At the PBE0-D3(BJ)//ωB97X-D3(BJ) level, gaseous VCl3(OSiMe3) (name: trichloro(trimethylsiloxo)vanadium) (remark: not checked against measurements) shows a vertical ionisation energy (VIE) of 8.69 eV, an adiabatic IP of 8.22 eV, a VEA of 2.62 eV, an adiabatic electron affinity of 3.32 eV and an anion VDE of 3.90 eV.
According to r²SCAN+rVV10, the etch step *RuBr + *Br → RuBr2(g) (the Ru is an adatom, and takes Br from the terrace) on RuAl(110) with 1.0 bromine atoms per square nanometre on the terrace (surface unit cell of 1.00 nm²) (remark: not checked against measurements; r2SCAN+rVV10's magnetism here may be an artefact; the open-shell product is less sure) has a reaction energy to the separated products of 5.04 eV.
According to HSE06 ΔSCF on r²SCAN geometries, a nearest-neighbor Zr_Y–Hᵢ pair in cubic yttrium oxide (charge 0, on the Y site with 6 O at 2.28 Å, atom: O with 1 Zr at 2.15 Å and 3 Y at 2.30 to 2.39 Å, 2.1 Å from the defect) (remark: such values missed their lab check) has an E_B(O 1s) − E_B(O 1s, perfect crystal) of 0.34 eV.
According to DD-PBE0, the Cl dopant at the O site of amorphous In-Zn-O with cation ratio In:Zn = 5:1 (on a threefold-coordinated O site with In neighbors at 2.04, 2.11 and 2.15 Å in the pristine host) (remark: a learned potential made the glass; not checked against measurements; one site in one model) has a Fermi level, counted upwards from the conduction band minimum, at which the ion takes two electrons and parts into a neutral O vacancy and a distant ion (charge +1) of 0.62 eV.
According to RPBE//r²SCAN+rVV10, the reaction Sn(tfac)4* → Sn vacancy + Sn(tfac)4(g) (tfac = trifluoroacetylacetonate) at a top Sn atom (originally bonded to 6 F) on SnF₄(001) surface (surface unit cell of 1.65 nm²) (remark: not checked against measurements; a state is an ion pair, not a neutral adsorbed molecule; a state may be metastable) has an etch product desorption energy of 0.20 eV.
According to B3LYP-D4/C-PCM, hydrolysis of the B-O bond in B(OH)₂-OSi(OH)₃ (a borosilicate glass cluster model) by water in aqueous solution (4 additional explicit water molecules, pure water, associative mechanism) (remark: this method missed its lab check) has a Gibbs free energy rise ΔG (25 °C, between the two barrier-defining points of ωB97M-V) of 47.6 kJ/mol.
At the harmonic transition-state theory on r²SCAN+rVV10//rev-vdW-DF2 level, the reaction Sc(acac)3* → Sc(CH3C(O)CHC(CH2)O)(acac)2* + H* on Al/Sc-terminated Al3Sc(111) precovered with 2.5 CH3CH(CH2)CH3 per nm² (2.03 nm² cell, acac: acetylacetonate) (remark: the same calculation in rev-vdW-DF2 missed its lab check on clean surfaces' barriers; may be too fast, as any rise to the separated fragments isn't counted) shows a log10(k_f/s⁻¹) at 200 °C of 2.6, a log10(k_f/s⁻¹) at 300 °C of 4.4, a log10(k_f/s⁻¹) at 400 °C of 5.8 and a log10(reaction probability per collision from the gas) at 300 °C, site blocking by the layer ignored of 0.0.
According to HSE06 on r²SCAN geometries, a Ga atom (bonded to 5 O at 1.88 to 1.98 Å) (the lower in coupling of 2 such) in a-In-Ga-O (cation ratio In:Ga = 1:5) (defect-free quenched configuration #7) (remark: such values missed their lab check; a learned potential made the glass) has a C_Q(⁷¹Ga) of 15.6 MHz.
According to r²SCAN on HSE06 geometries, Y on Zr's site next to a vacancy of O in ZrSiO4 (space group I41/amd) (charge 0, spin 1/2, about Cs symmetry, nucleus: Zr with 7 O at 2.08 to 2.25 Å, 3.14 Å from the atom with the most spin) (remark: this charge is never the stable one; the isotropic part lacks core polarization; in a test radical the isotropic part was over 25% off the all-electron value) has a Zr-91 spin-dipolar hyperfine constant A_dip (A∥ = A_iso + 2A_dip) of -2.75 MHz.
According to r²SCAN+rVV10 + harmonic transition-state theory on rescaled r²SCAN geometries and vibrations, S migration by the interstitial mechanism in PtAl2 (space group Fm-3m) (at rest S takes a site of Pt and pushes that atom out, under 1 bar each of H2S and H2, as if the solution stayed dilute and no compound formed) (remark: not checked against measurements; the lowest interstitial has a host atom off its site, which may take a high barrier to reach; in the undisturbed crystal it would dissolve less, bind to vacancies much more strongly and perhaps move faster; beyond the dilute limit, so only a formal value) has a log10 P (permeability in atoms/m/s, T = 100 °C) of -8.9, a log10 P (permeability in atoms/m/s, T = 400 °C) of 4.0 and a log10 P (permeability in atoms/m/s, T = 800 °C) of 10.1.
At the ωB97M-V//ωB97X-D3(BJ) level, gaseous BMe2(hfac) (name: (hexafluoroacetylacetonato)dimethylborane) (remark: not checked against measurements) shows a vertical ionisation energy (VIE) of 9.83 eV, an adiabatic IP of 9.06 eV, a VEA of 1.71 eV, an adiabatic electron affinity of 2.27 eV and an anion VDE of 2.70 eV.
At the binary-encounter-Bethe (BEB) theory on G0W0 levels//ωB97X-D3(BJ) level, gaseous Ta(NtBu)(NMe2)2 (name: (tert-butylimido)bis(dimethylamido)tantalum) (remark: not checked against measurements) shows a total electron impact ionisation cross-section at 50 eV of 36.5 Å², a total electron impact ionisation cross-section at 70 eV of 38.2 Å², a total electron impact ionisation cross-section at 100 eV of 36.8 Å², a total electron impact ionisation cross-section at 200 eV of 28.9 Å², a total electron impact ionisation cross-section at 500 eV of 16.8 Å² and a total electron impact ionisation cross-section at 1000 eV of 10.1 Å².
According to DD-r²SCAN, a nearest-neighbor Ti_Zr–Fᵢ pair in monoclinic zirconia (global-minimum configuration found for each charge state) (remark: the supercell may bias an open shell's anisotropy; not checked against measurements) has a dΔE_f/dε for (001) in-plane biaxial strain (positive in tension), q = -2, ε_F = 0 at the VBM of 18 meV/% and a rate of change of formation energy with axial tensile strain, stress applied along [100] only, charge -2, electron chemical potential at the valence band maximum of -32 meV/%.
At the optB88-vdW//rev-vdW-DF2 level, the reaction MoOCl4* → MoOCl3* + Cl* on Si-terminated tetragonal MoSi2(112) precovered with 16.9 Si per nm² (1.24 nm² cell) (remark: the same calculation in rev-vdW-DF2 missed its lab check on clean surfaces' barriers; the surface itself rearranges; the layer rearranges into a lower form than its reference; the layer has a lower arrangement that the search missed; the barrier may be too high, as the path starts above the reactants' lowest state; the saddle has no imaginary mode on a rigid slab; counts from the reactant's rearranged layer; the saddle is mainly another motion than the bond's breaking) shows an E_a from the adsorbed reactant of 0.27 eV.
At the LDA on r²SCAN+rVV10 geometries level, (0001)-oriented wurtzite Al₀.₆₇Sc₀.₃₃N between short-circuited titanium-terminated TiN(111) electrodes (8 cation planes thick, ordered alloy with zigzag chains of the rarer cation, rock-salt TiN strained to fit the film, abrupt single-domain model, polarized from bottom to top, with one added N atom in the layer of cation plane 4 from the bottom, one per 55 Å², neutral cell) (remark: not checked against measurements; the electrode is strained by up to 5.6%) shows a nitrogen insertion energy referenced to N₂ at 0 K, uncorrected of 1.85 eV.
At the rev-vdW-DF2//r²SCAN+rVV10 level, the reaction SiH3(g) + H* → SiH4(g) (abstraction by a radical) at a surface Ge atom on hydrogen-passivated germanium (001) surface with 2×1 periodicity (surface cell area 2.56 nm²) (remark: not checked against measurements) shows an energy of reaction between isolated reactants and isolated products of -0.94 eV, an energy of reaction from isolated reactants to adsorbed products, before any product desorbs of -1.16 eV and an E_des of the gaseous product of 0.22 eV.
At the r²SCAN-D4//ωB97X-D3(BJ) level, the gas-phase dissociative ionization e⁻ + Y(NH2)(NMe2)2 → Y(NH2)(NMe2) + NMe2⁺ (rearranged) + 2 e⁻ (remark: not checked against measurements) shows a thermochemical onset at 0 K of 9.32 eV.
According to rev-vdW-DF2, an ordered monolayer of the phosphonic acid C10H6F17O3P (R-PO(OH)2 → RPO3H* + H*, R = 1H,1H,2H,2H-perfluorodecyl, H* on a surface anion) on clean h-La₂O₃(0001) surface (grafting density 2.49 molecules/nm², 1 per simulation cell) (remark: not checked against measurements; protons moved, so the layer isn't quite the equation's product; includes a rearrangement of the surface) has an energy change per molecule on reaction of the gas with the uncoated surface (negative if energy is released) of -4.19 eV and a SAM formation energy per area vs the unfunctionalized surface and gas-phase precursor (favorable when negative) of -10.5 eV/nm².
According to r2SCAN, an O atom (bonded to 3 In and 1 Ga; 2.61 Å from the defect) at an O vacancy holding one H (charge -1; as H on metal; the missing O was bonded to 1 In and 2 Ga; nearest metals Ga at 1.7 Å, Ga at 1.9 Å, In at 1.9 Å, In at 3.2 Å and In at 3.3 Å) in a-In-Ga-O (cation ratio In:Ga = 2:1) (remark: not checked against measurements; a learned potential made the glass; it may ionize in a larger cell; metals trap two of the electrons, and in HSE06 such forms are almost never as stable as charge +1; without the cell's charged background, about 0.2 eV higher per unit of positive charge; with the core hole its sign may differ) has an O 1s BE shift (initial state only) vs. mean O BE of the defect-free film of -0.05 eV and an initial-state O 1s core-level binding energy shift relative to the same atom in the defect-free structure of -0.06 eV.
At the r²SCAN+rVV10 level, a 4-atom Fe cluster on TiN(111) capped by 1 ML O occupying the N sites of the following layer (lowest-energy structure found, unreacted with the surface) (remark: this method missed its lab check; an idealized termination) shows a cluster binding energy per atom vs. separated adatoms on the surface (positive = bound) of 0.17 eV, a formation energy per atom relative to the bulk metal of 1.80 eV, an E_b = (E_slab + n E_atom − E_cluster/slab)/n of 3.08 eV and a reaction energy for dissociation into adsorbed fragments of 2 and 2 atoms of 1.46 eV.
According to rev-vdW-DF2, atomic Ag on a single PtS₂ sheet (1T polytype, isolated adatom) (remark: the same calculation in r2SCAN+rVV10 missed its lab check on barriers) has an E_a for hopping along the fast-diffusion direction of 0.170 eV.
According to r²SCAN+rVV10, an adatom of Si on free-standing monolayer WSi2N4 has a lowest-energy charge state for a mid-gap Fermi level of 0.00 e.
At the PBEsol on rescaled r²SCAN geometries level, P trapped at a vacancy of Ti in TiSi (space group Pnma) (P next to 2 Si and 6 Ti, one Si atom moved from its own site to a site of Ti, including the vacancy's formation, P taken from PH3 with release of H2, removed Ti referred to the pure element) (remark: not checked against measurements) shows an energy of solution ΔE_sol (ZPE not included) of 3.09 eV and a solution energy with zero-point vibrational energy (ZPVE) evaluated at the r2SCAN level of 2.91 eV.
At the HSE06 level, a nearest-neighbor B_C–Cᵢ pair in cubic carbon (space group Fd-3m, #227) (charge 0, spin 1/2, about Cs symmetry, nucleus: C with 4 C at 1.49 to 1.56 Å, 2.13 Å from the atom with the most spin, mean of 2 alike) shows a ¹³C hyperfine A-tensor eigenvalue closest to zero of 42.8 MHz, a principal ¹³C hyperfine coupling constant of intermediate magnitude of 43.6 MHz, a principal ¹³C hyperfine coupling constant of largest magnitude of 56.0 MHz and a core polarisation term of the ¹³C isotropic HFCC of -2.84 MHz.